{"compound": "BaPtSb", "space_group": "I4_1md, No. 109", "method": "r²SCAN+rVV10", "5d-projected local density of states at the Fermi level per eV per barium atom": 0.29, "5d-projected local density of states at the Fermi level per eV per platinum atom": 0.38, "5s-projected local density of states at the Fermi level per eV per antimony atom": 0.017, "5p-projected local density of states at the Fermi level per eV per antimony atom": 0.67}
{"compound": "SbAs", "space_group": "C2/m", "method": "r²SCAN+rVV10", "5s-projected local density of states at the Fermi level per eV per antimony atom": 0.008, "5p-projected local density of states at the Fermi level per eV per antimony atom": 0.044, "4s-projected local density of states at the Fermi level per eV per arsenic atom": 0.005, "4p-projected local density of states at the Fermi level per eV per arsenic atom": 0.030}
{"compound": "InLa2Pd4Sb3", "space_group": "P-4m2, No. 115", "method": "r2SCAN", "5d-projected local density of states at the Fermi level per eV per lanthanum atom": 0.50, "4f-projected local density of states at the Fermi level per eV per lanthanum atom": 0.10, "4d-projected local density of states at the Fermi level per eV per palladium atom": 0.22, "5s-projected local density of states at the Fermi level per eV per indium atom": 0.097, "5p-projected local density of states at the Fermi level per eV per indium atom": 0.30, "5s-projected local density of states at the Fermi level per eV per antimony atom": 0.030}
{"compound": "Au5Cu2Pd2", "space_group": "P-1, No. 2", "method": "r2SCAN", "4d-projected local density of states at the Fermi level per eV per palladium atom": 0.31, "3d-projected local density of states at the Fermi level per eV per copper atom": 0.086, "5d-projected local density of states at the Fermi level per eV per gold atom": 0.090}
{"compound": "FeLa4Sn8", "space_group": "Pmm2, No. 25", "method": "r2SCAN", "5d-projected local density of states at the Fermi level per eV per lanthanum atom": 0.42, "4f-projected local density of states at the Fermi level per eV per lanthanum atom": 0.068, "3d-projected local density of states at the Fermi level per eV per iron atom": 0.84, "5s-projected local density of states at the Fermi level per eV per tin atom": 0.025, "5p-projected local density of states at the Fermi level per eV per tin atom": 0.26}
{"compound": "AgTi2S4", "space_group": "Fd-3m", "method": "r2SCAN", "4d-projected local density of states at the Fermi level per eV per silver atom": 0.023, "3d-projected local density of states at the Fermi level per eV per titanium atom": 1.10, "3p-projected local density of states at the Fermi level per eV per sulfur atom": 0.070}
{"compound": "Au3SrZn2", "space_group": "P6/mmm, No. 191", "method": "r2SCAN", "4d-projected local density of states at the Fermi level per eV per strontium atom": 0.53, "5d-projected local density of states at the Fermi level per eV per gold atom": 0.068, "3d-projected local density of states at the Fermi level per eV per zinc atom": 0.008}
{"compound": "Ni2SnTb2", "space_group": "Immm, No. 71", "method": "r2SCAN", "5d-projected local density of states at the Fermi level per eV per terbium atom": 0.68, "3d-projected local density of states at the Fermi level per eV per nickel atom": 0.50, "5s-projected local density of states at the Fermi level per eV per tin atom": 0.029, "5p-projected local density of states at the Fermi level per eV per tin atom": 0.41}
{"compound": "Ca2Pt3InGe4", "space_group": "P-4m2", "method": "r2SCAN", "3d-projected local density of states at the Fermi level per eV per calcium atom": 0.27, "5d-projected local density of states at the Fermi level per eV per platinum atom": 0.29, "5s-projected local density of states at the Fermi level per eV per indium atom": 0.032, "5p-projected local density of states at the Fermi level per eV per indium atom": 0.16, "4s-projected local density of states at the Fermi level per eV per germanium atom": 0.065, "4p-projected local density of states at the Fermi level per eV per germanium atom": 0.40}
{"compound": "Bi2Pd2Te", "space_group": "Cmc2_1, No. 36", "method": "r2SCAN", "4d-projected local density of states at the Fermi level per eV per palladium atom": 0.21, "6s-projected local density of states at the Fermi level per eV per bismuth atom": 0.035, "6p-projected local density of states at the Fermi level per eV per bismuth atom": 0.43, "5s-projected local density of states at the Fermi level per eV per tellurium atom": 0.039, "5p-projected local density of states at the Fermi level per eV per tellurium atom": 0.41}
{"compound": "Ga5Pt4Y2", "space_group": "Fmmm, No. 69", "method": "r2SCAN", "4d-projected local density of states at the Fermi level per eV per yttrium atom": 0.30, "5d-projected local density of states at the Fermi level per eV per platinum atom": 0.19, "4s-projected local density of states at the Fermi level per eV per gallium atom": 0.025, "4p-projected local density of states at the Fermi level per eV per gallium atom": 0.21}
{"compound": "Al3IrMg2", "space_group": "P6_3/mmc, No. 194", "method": "r2SCAN", "5d-projected local density of states at the Fermi level per eV per iridium atom": 0.44, "3p-projected local density of states at the Fermi level per eV per aluminum atom": 0.48}